RhCu2Al3 (space group P4/mmm), (101) surface, 11.4 Å film / PBEsol / work function Φ: 4.4 eV
(010) Ni$_3$Cu surface (space group C2/m), 4.9 Å film / HSE06 (remark: doubtful) / work function Φ: 4.1 eV